ordered In0.125Al0.875N (Cm) by DFT (r2SCAN) -> average frequency weighted by the In partial VDOS 184 cm-1, average frequency weighted by the Al partial VDOS 425 cm-1, average frequency weighted by the N partial VDOS 608 cm-1
AgPtSbO6 (P-31c) by DFT (r2SCAN) -> first moment of the normalized phonon density of states 359 cm-1, Debye temperature from the mean lattice vibrational frequency 689 K, maximum phonon gap width Δω_max 104 cm-1, zero-point vibrational energy (ZPVE) 66.8 meV per atom, specific isochoric heat capacity cv at T = 298 K 0.327 J/g·K
Ag2 In2 Se3 Te1 (C2) by r²SCAN+rVV10 -> average frequency weighted by the Ag partial VDOS 74 cm-1, average frequency weighted by the In partial VDOS 120 cm-1, average frequency weighted by the Te partial VDOS 111 cm-1, average frequency weighted by the Se partial VDOS 146 cm-1
F6 Hf1 Mn1 (R-3) by r²SCAN+U -> average frequency weighted by the Mn partial VDOS 209 cm-1, average frequency weighted by the Hf partial VDOS 164 cm-1, average frequency weighted by the F partial VDOS 275 cm-1
Cs1 Mg1 Sb1 (P4/nmm) by r²SCAN+rVV10 -> average frequency weighted by the Cs partial VDOS 58 cm-1, average frequency weighted by the Mg partial VDOS 204 cm-1, average frequency weighted by the Sb partial VDOS 96 cm-1
Cr1 Cu2 In1 O4 (P-3m1) by r²SCAN+U -> average frequency weighted by the Cu partial VDOS 161 cm-1, average frequency weighted by the In partial VDOS 187 cm-1, average frequency weighted by the Cr partial VDOS 290 cm-1, average frequency weighted by the O partial VDOS 481 cm-1
Cs1 Cu1 La2 S3 Te1 (Cmcm) by r²SCAN+rVV10 -> average frequency weighted by the Cs partial VDOS 61 cm-1, average frequency weighted by the La partial VDOS 114 cm-1, average frequency weighted by the Cu partial VDOS 93 cm-1, average frequency weighted by the Te partial VDOS 91 cm-1, average frequency weighted by the S partial VDOS 218 cm-1
O3 Pd1 Se1 (C2/m) by r²SCAN+rVV10 -> average frequency weighted by the Pd partial VDOS 189 cm-1, average frequency weighted by the Se partial VDOS 255 cm-1, average frequency weighted by the O partial VDOS 454 cm-1
Cu1 P1 Se1 (Pnma) by DFT (r2SCAN) -> average frequency weighted by the Cu partial VDOS 142 cm-1, average frequency weighted by the P partial VDOS 281 cm-1, average frequency weighted by the Se partial VDOS 161 cm-1
Ag1 Ca1 P1 (Pnma) by DFT (r2SCAN) -> average frequency weighted by the Ca partial VDOS 184 cm-1, average frequency weighted by the Ag partial VDOS 82 cm-1, average frequency weighted by the P partial VDOS 228 cm-1
Ge1 In2 Ni1 O6 (R3) by r²SCAN+U -> average frequency weighted by the Ni partial VDOS 217 cm-1, average frequency weighted by the In partial VDOS 175 cm-1, average frequency weighted by the Ge partial VDOS 273 cm-1, average frequency weighted by the O partial VDOS 462 cm-1
Ca1 Sn1 Zn1 (P6_3mc) by DFT (r2SCAN) -> average frequency weighted by the Ca partial VDOS 171 cm-1, average frequency weighted by the Zn partial VDOS 125 cm-1, average frequency weighted by the Sn partial VDOS 113 cm-1
O7 P2 Pd2 (C2/c) by DFT (r2SCAN) -> average frequency weighted by the Pd partial VDOS 188 cm-1, average frequency weighted by the P partial VDOS 623 cm-1, average frequency weighted by the O partial VDOS 535 cm-1
Rb2TeSe4 (C2/m) by r²SCAN+rVV10 -> average frequency weighted by the Rb partial VDOS 74 cm-1, average frequency weighted by the Te partial VDOS 95 cm-1, average frequency weighted by the Se partial VDOS 120 cm-1
Ba3 Fe2 O9 Y1 (P3m1) by r²SCAN+U -> average frequency weighted by the Ba partial VDOS 95 cm-1, average frequency weighted by the Y partial VDOS 209 cm-1, average frequency weighted by the Fe partial VDOS 320 cm-1, average frequency weighted by the O partial VDOS 370 cm-1
As1 O4 Rh1 (I4_1md) by DFT (r2SCAN) -> first moment of the normalized phonon density of states 424 cm-1, Debye temperature from the mean lattice vibrational frequency 814 K, maximum phonon gap width Δω_max 67 cm-1, zero-point vibrational energy (ZPVE) 78.9 meV per atom, specific isochoric heat capacity cv at T = 298 K 0.434 J/g·K
Cs2 Mo3 O12 Se1 (P6_3) by DFT (r2SCAN) -> average frequency weighted by the Cs partial VDOS 54 cm-1, average frequency weighted by the Mo partial VDOS 276 cm-1, average frequency weighted by the Se partial VDOS 263 cm-1, average frequency weighted by the O partial VDOS 440 cm-1
cubic VFeSb by DFT (r2SCAN) -> first moment of the normalized phonon density of states 195 cm-1, Debye temperature from the mean lattice vibrational frequency 374 K, maximum phonon gap width Δω_max 22 cm-1, zero-point vibrational energy (ZPVE) 36.2 meV per atom, specific isochoric heat capacity cv at T = 298 K 0.302 J/g·K
Cs1 I3 Ni1 (P6_3/mmc) by r²SCAN+U+rVV10 -> average frequency weighted by the Cs partial VDOS 45 cm-1, average frequency weighted by the Ni partial VDOS 133 cm-1, average frequency weighted by the I partial VDOS 76 cm-1
delafossite PdRhO2 by DFT (r2SCAN) -> first moment of the normalized phonon density of states 380 cm-1, Debye temperature from the mean lattice vibrational frequency 729 K, maximum phonon gap width Δω_max 113 cm-1, zero-point vibrational energy (ZPVE) 70.7 meV per atom, specific isochoric heat capacity cv at T = 298 K 0.304 J/g·K
Na1 O8 Pr1 Se2 (P-1) by DFT (r2SCAN) -> average frequency weighted by the Na partial VDOS 136 cm-1, average frequency weighted by the Pr partial VDOS 137 cm-1, average frequency weighted by the Se partial VDOS 340 cm-1, average frequency weighted by the O partial VDOS 443 cm-1
CuHPO4 (R-3) by DFT (r2SCAN) -> average frequency weighted by the Cu partial VDOS 205 cm-1, average frequency weighted by the H partial VDOS 1632 cm-1, average frequency weighted by the P partial VDOS 633 cm-1, average frequency weighted by the O partial VDOS 517 cm-1
AgAuGa2O4 (P-6m2) by DFT (r2SCAN) -> average frequency weighted by the Ag partial VDOS 125 cm-1, average frequency weighted by the Au partial VDOS 106 cm-1, average frequency weighted by the Ga partial VDOS 233 cm-1, average frequency weighted by the O partial VDOS 471 cm-1
Bi1 H1 O6 Se2 (Cc) by r²SCAN+rVV10 -> average frequency weighted by the Bi partial VDOS 96 cm-1, average frequency weighted by the H partial VDOS 1640 cm-1, average frequency weighted by the Se partial VDOS 249 cm-1, average frequency weighted by the O partial VDOS 416 cm-1
Mn1 P1 S3 (R-3) by r²SCAN+rVV10 -> average frequency weighted by the Mn partial VDOS 132 cm-1, average frequency weighted by the P partial VDOS 413 cm-1, average frequency weighted by the S partial VDOS 250 cm-1
tetragonal chalcocite (Cu2S) by DFT (r2SCAN) -> average frequency weighted by the Cu partial VDOS 123 cm-1, average frequency weighted by the S partial VDOS 261 cm-1
Bi1 Mg2 O6 Zr1 (R3) by DFT (r2SCAN) -> average frequency weighted by the Bi partial VDOS 124 cm-1, average frequency weighted by the Mg partial VDOS 318 cm-1, average frequency weighted by the Zr partial VDOS 214 cm-1, average frequency weighted by the O partial VDOS 398 cm-1
ordered AlAs0.5P0.5 (P-4m2) by DFT (r2SCAN) -> average frequency weighted by the Al partial VDOS 307 cm-1, average frequency weighted by the As partial VDOS 181 cm-1, average frequency weighted by the P partial VDOS 299 cm-1
Ge1 K1 N1 O1 (Pca2_1) by DFT (r2SCAN) -> average frequency weighted by the K partial VDOS 141 cm-1, average frequency weighted by the Ge partial VDOS 287 cm-1, average frequency weighted by the O partial VDOS 394 cm-1, average frequency weighted by the N partial VDOS 597 cm-1
La2InGaO6 (P21/c) by DFT (r2SCAN) -> average frequency weighted by the La partial VDOS 131 cm-1, average frequency weighted by the In partial VDOS 188 cm-1, average frequency weighted by the Ga partial VDOS 227 cm-1, average frequency weighted by the O partial VDOS 384 cm-1
Cu1 In1 Se4 Sn1 (I-4) by r²SCAN+rVV10 -> average frequency weighted by the Cu partial VDOS 118 cm-1, average frequency weighted by the In partial VDOS 124 cm-1, average frequency weighted by the Sn partial VDOS 140 cm-1, average frequency weighted by the Se partial VDOS 145 cm-1
Cs3 Sb1 Se3 (P2_13) by r²SCAN+rVV10 -> average frequency weighted by the Cs partial VDOS 54 cm-1, average frequency weighted by the Sb partial VDOS 120 cm-1, average frequency weighted by the Se partial VDOS 107 cm-1